Simulation summary

crystal & space group & theory & remark & minimum vertical separation between the two lowest conduction bands near the CBM (HSE06) [eV] \\
\hline
In3AlN4 & Cm & HSE06 & or more & 3 \\